DFT results

PET-OMAD-S (machine-learned potential) predicts that AlNb<sub>2</sub> (I4/mmm, tetragonal) has a volume of 17 Å³/atom.